First-principles data

formula	symmetry	system	functional	remark	result
P diffusion along the Σ = 9 (114)[1-10] symmetric tilt boundary in body-centered cubic Mo	-	-	DFT-PBEsol	the same calculation in r2SCAN missed its lab check	Arrhenius activation energy for diffusion along [1-10], including any point-defect formation term 1.59 eV; Arrhenius activation energy for diffusion along [22-1], including any point-defect formation term 3.40 eV; minimum activation energy over directions, referenced to bulk diffusion -2.31 eV; segregation-corrected activation energy difference, Q_gb + E_seg − Q_bulk (easiest direction) -4.28 eV
gaseous SiCl2(NH2)2	-	name: diaminodichlorosilane	binary-encounter-Bethe (BEB) theory on G0W0 levels//ωB97X-D3(BJ)	not checked against measurements	energy of the electron-impact ionisation cross-section maximum 72 eV
antipolar HfO₂, orthorhombic, SG 61 (Pbca)	-	+3% biaxial strain relative to the polar phase's (101) plane, lowest-energy orientation for this phase	DFT-r2SCAN	not checked against measurements	total energy difference with respect to the Pca2_1 ferroelectric film -1.8 meV per formula unit
tantalum nitride (Ta₂N)	P-31m	Osᵢ migration	PBEsol on r2SCAN geometries	not checked against measurements	migration barrier within the (001) plane 2.12 eV; migration barrier in all three dimensions 2.97 eV; solution energy at the highest saddle point, relative to bulk Os 8.53 eV
the reaction CO* → C* + O* on Si-terminated NbSi2(10-12) precovered with 11.7 O per nm²	-	1.53 nm² cell	harmonic transition-state theory on RPBE//rev-vdW-DF2	the surface itself rearranges; the layer has a lower arrangement that the search missed; may include a further rebuilding of the surface	base-10 logarithm of the per-site reverse rate constant in s⁻¹ at 300 °C and unit coverages 2.2
Bi-substituted h-BN monolayer with an adjacent V_N, Bi on the B sublattice, free-standing	-	-	r2SCAN+rVV10	-	equilibrium charge state at midgap 0.00 e
saddle-point configuration for an inward F hop at the Rh(100) surface	-	most weakly bound F adatom at a coverage of 10.4 atoms/nm² (6 per cell), the rest remaining adsorbed, between its most stable surface site and its most stable subsurface site within 2.15 Å of the surface	rev-vdW-DF2	the saddle leads to a state with another adatom moved	height of F relative to the top atomic plane of the clean surface -0.10 angstrom; distance from the fluorine atom to its nearest rhodium neighbor 2.06 angstrom; F–F separation to the closest fluorine atom 2.40 angstrom; d(F–F) to the nearest other atom of the adlayer 2.40 angstrom; Bader charge of the fluorine atom -0.64 e
Al 2-atom cluster supported on TiN(111) with a complete F layer occupying the next layer of N sites	-	-	r2SCAN+rVV10	an idealized termination; this method missed its lab check; reactions weren't searched for, so a lower one may exist	ΔE (surface-bond-breaking vs lowest-energy intact configuration) -2.19 eV
clean (110)-oriented RuAl surface	-	surface Ru atom (bonded to H, 6 Al and 4 Ru; level with the adsorbate-free surface's top heavy atom) beside intact adsorbed dicobalt hexacarbonyl tert-butylacetylene, surface coverage 1.00 nm⁻²	RPBE ΔSCF on r2SCAN+rVV10 geometries	its lab check passed, but had no case like this; partly dissociated, with a bond stretched by over 18%; at best metastable, as a reacted form is lower	ΔBE(Ru 3d5/2) vs. the substrate peak -0.10 eV
interstitial O near the interface of SiO2 on Si0.5Ge0.5(001) strained to Si	-	3.7 Å into the amorphous SiO2 from interface 2, bonded to 1 O + 1 Si at charge 0, bonded to 2 Si at charge -2	TASK	one site in one model; shallow levels aren't counted; its depth differs with its charge	equilibrium defect charge state across the full band gap of Si₀.₅Ge₀.₅ -2 e
trimethylsilylated α-cristobalite SiO₂(101) (2.4 OSiMe3/nm², 2.4 OH/nm²)	-	Hf atom (in a molecule with no bond to the surface; bonded to 4 N) of intact adsorbed Hf(NEtMe)4, surface coverage 0.61 nm⁻²	r2SCAN ΔSCF on r2SCAN+rVV10 geometries	its lab check passed, but had no case like this; one of several forms of this termination; its calibration, in a metal, may not carry over; less sure for a transition metal in a compound	Hf 4f7/2 core-level binding energy (CLBE, from the surface's pre-adsorption vacuum level, aligned to one measured peak) 19.54 eV
self-standing CeO₂(111) film of 5 cationic layers derived from the bulk Fm-3m fluorite structure	-	pristine surfaces, ε_biaxial = -2%	r2SCAN+rVV10	not checked against measurements	in-plane normal stress of the equally strained bulk along the 7.52 Å lattice vector (positive in tension) -5.58 GPa; yy component of the bulk stress tensor at equal strain (x along the 7.52 Å cell vector, z along the film normal, positive for tension) -5.58 GPa; magnitude of σ_xy in the identically strained bulk (x along the 7.52 Å cell edge, y in-plane) 0.00 GPa; longitudinal surface stress along the 7.52 Å edge of the surface cell (negative if compressive) 3.58 N/m; in-plane surface stress normal to the 7.52 Å lattice vector (positive = tensile) 3.57 N/m; shear surface stress abs(f_12) (axis 1 along the 7.52 Å lattice vector) 0.01 N/m
hydroxylated hexagonal La2O3(0001), with 10.0 OH per nm²	-	reaction O-H* + O-TiCl3* → (O)2TiCl2* + HCl (later ligand exchange; following O-H* + TiCl4 → O-TiCl3* + HCl; the grafted Ti is bonded to one O and two OH of the surface), 1.20 nm² cell	RPBE//r2SCAN+rVV10	r2SCAN+rVV10 missed its lab check on barriers; no saddle was found	activation energy 0.64 eV
TSA adsorbed on bare Cu(100)	-	adsorbed as the whole molecule, 0.99 per square nanometre	r2SCAN+rVV10	this method missed its lab check; at best metastable, as a reacted form is lower in r2SCAN+rVV10	adsorption energy E_ads (negative = exothermic) -1.60 eV
SiC	F-43m	S substituting for C at the C-core Lomer edge dislocation, Burgers vector 1/2⟨110⟩, line along ⟨110⟩, glide plane (001), core structure: 5/7 ring, one defect per 12.3 Å of line	DFT-r2SCAN	the crystal between the cell's cores is strongly sheared	nearest-neighbor distance of S in bulk, q = +2 2.18 angstrom; Löwdin charge of S in the bulk, charge state +2 0.02 e
isolated neutral Hf–Tl diatomic system	-	lowest electronic state found, unrestricted calculation	scalar-relativistic ωB97M-V	unlike r2SCAN's	net number of unpaired electrons at 1.1 Å 3; net number of unpaired electrons at 1.5 Å 3; net number of unpaired electrons at 1.6 Å 1
(100)-oriented δ-ZnCl₂ surface	-	ligand transfer Cl* + Sn(acac)2 → acac* + SnCl(acac), which hands acac to a top Zn atom (originally bonded to 4 Cl), A = 1.82 nm² per surface cell	rev-vdW-DF2//r2SCAN+rVV10	not checked against measurements	adsorption energy before reaction (negative if bound) -0.57 eV; reaction energy from the separated reactants to the adsorbed products, before desorption 0.48 eV; energy change of reaction at infinite separation of reactants and products, using the lowest-energy form of the surface found -0.08 eV
zinc-blende ZnS	-	Sb at the Zn position	DFT-HSE06	a further charge may be stable	lowest thermodynamically stable charge state -1 e
amorphous In-Ga-Zn oxide (In:Ga:Zn = 10:1:1)	-	In atom (bonded to 5 O; to 6 O without the defect; 2.18 Å from the defect) at an O vacancy (charge 0; the missing O was bonded to 3 In and 1 Ga; nearest metals Ga at 1.5 Å, In at 2.2 Å, In at 2.2 Å, In at 2.8 Å and In at 3.6 Å)	DFT-r2SCAN	not checked against measurements; a learned potential made the glass; the structure isn't a minimum in HSE06; includes a lasting rearrangement of the glass; with the core hole its sign may differ	initial-state In 1s binding energy relative to the average for indium in the defect-free film 0.13 eV; In 1s binding energy shift without final-state effects, relative to the same atom in the absence of the defect 0.35 eV
Zn dopant on the Al sublattice at the (10-10)-plane 180° domain wall in wurtzite AlN	-	IDB*-type inversion domain wall (zigzag), defect in the -1 charge state, areal defect density 1/185 Å⁻²	HSE06 on r2SCAN+rVV10 geometries	not checked against measurements; uncorrected for its images' field, which can attract the wall	trapping energy of the defect at the domain wall, positive if attractive 0.053 eV; absolute energy difference between the two domains 0.000 eV
Ge4Se3S	P-1	Nb on Ge's site, an ordered alloy, on the 2i site with 1 S + 2 Se neighbours at a mean 2.53 Å	DFT-HSE06	-	distance between Nb and its nearest neighbor S in the -1 charge state 2.53 angstrom; Nb dopant offset from the lattice site at q = -1 0.79 angstrom
amorphous 4:1:1 indium-gallium-zinc oxide	-	O atom (neighbours In at 2.09 Å (which has 5 O), In at 2.10 Å (5 O), In at 2.13 Å (5 O), In at 2.26 Å (5 O); 2.72 Å from the defect) at an O vacancy (charge 0; the missing O was bonded to 3 In and 2 Zn; nearest metals In at 1.5 Å, In at 2.3 Å, In at 2.4 Å, Zn at 2.4 Å and Zn at 2.5 Å)	r2SCAN ΔSCF	not checked against measurements; a learned potential made the glass	oxygen 1s core-level binding energy minus its mean value in the film without defects 0.55 eV
elementary step CH₃O* → HCHO* + H* on the N-terminated (10-11) surface of ε-phase TaN	-	-	RPBE//rev-vdW-DF2	not checked against measurements	surface reaction energy ΔE, each adsorbate in its own cell -0.53 eV
a-Si₃N₄ surface (4.3 NH₂ nm⁻², 4.3 NH nm⁻²)	-	band of the Si-N stretch of NH2 bonded to Si (the lower in wavenumber of 2 such; one mode per cell) at the reacting site after the step N-H* + HfCl4 → N-HfCl3* + HCl, A_cell = 1.2 nm²	rev-vdW-DF2	one small patch, and a learned potential made the glass; the product may have lower forms	mean length of the bonds involved in the stretch 1.745 angstrom
wurtzite GaN	-	pair made of Li at the Ga position and Ge at the Ga position, total magnetic moment 1 μB for q = 0 and 0 μB for q = -1	HISS	from an extrapolated curve; such barriers missed their lab check, and real ones can be far lower	ΔE_b for hole capture, q = -1 (classical, from potential energy curves along the configuration coordinate) 0.06 eV
first-order saddle point on the gas-phase protolysis pathway from Ta(OH)₃Br₂ + H₂O to Ta(OH)₄Br + HBr	-	step 2 of 2 on the singlet surface	ωB97X-D3(BJ)	-	imaginary frequency ν‡ (absolute value) 404 cm^-1; Hirshfeld group charge Q of the atoms originating from the first reactant -0.01 e
alpha-Al₂O₃	R-3c	As at the Al position, total magnetic moment 1 μB for q = -1 and 0 μB for q = -2	DFT-HSE06	such barriers missed their lab check, and real ones can be far lower	classical barrier for electron capture at charge state -1 (configuration-coordinate diagram) 0.01 eV; Marcus-theory energy barrier to electron capture, initial charge -1 0.00 eV
CH3CH2OH adsorbed on Ru(0001) precovered with 9.8 O per nm²	-	1.02 nm² cell	rev-vdW-DF2	-	d(O_ads–Ru_surf), shortest 2.21 angstrom; r_max(C–H), adsorbate-internal bonds 1.10 angstrom; internal C-C bond length of the adsorbate 1.51 angstrom; adsorbate C–O bond length 1.47 angstrom; adsorbate O–H bond length 0.98 angstrom
added chlorine atom in amorphous W₂C	-	over-barrier hopping only, averaged over simulation cells	PBEsol + harmonic transition-state theory on rescaled r2SCAN geometries and vibrations	not checked against measurements; the glass itself settled at a saddle, which makes this unsure; a most stable site has a host atom moved to another place, and a lower one may have been missed; mostly host atoms move at a saddle, so the prefactor is poor; a site's energy may be too low, if the glass itself settled; for H in metallic glasses such barriers are mostly above the measured ones; a learned potential made the glass; may be off by several orders of magnitude	log10 of the diffusion coefficient in m²/s at 25 °C -67.3; log10 of the diffusion coefficient in m²/s at 100 °C -55.2; log10 of the diffusion coefficient in m²/s at 400 °C -33.7
bond-breaking step CH₃OH* → CH₂OH* + hydrogen adatom on iridium (211) with a preadsorbed CO density of 9.1 nm⁻²	-	lateral cell area: 1.09 nm²	harmonic transition-state theory on RPBE//rev-vdW-DF2	-	log10 of the reactive sticking probability at 300 °C, assuming no blocking by the layer -18.5
amorphous gallium-zinc oxide (2:1 Ga:Zn)	-	O atom (bonded to 2 Ga and 1 Zn; 3.97 Å from the defect) at an O vacancy with one H 2.5 Å away (charge -1; as H on metal; the missing O was bonded to 2 Ga and 2 Zn; the metals nearest to the vacant site are Zn at 1.6 Å, Ga at 2.1 Å, Ga at 2.2 Å, Zn at 2.4 Å and Ga at 3.6 Å)	DFT-r2SCAN	such values missed their lab check; a learned potential made the glass; metals trap two of the electrons	¹⁷O quadrupolar coupling constant C_Q -4.43 MHz; quadrupolar asymmetry parameter η_Q 0.82
initially bare Si(111), with adatoms and rest atoms (2×2), after adsorbing 7.8 Cl per nm²	-	removal of one surface atom as SiCl4(g), 1.53 nm² cell	r2SCAN+rVV10	not checked against measurements; a rebuilt layer, which a real surface needn't reach; an upper bound	energy cost of removal at the easiest site found, with any ligands abstracted from the surface 3.66 eV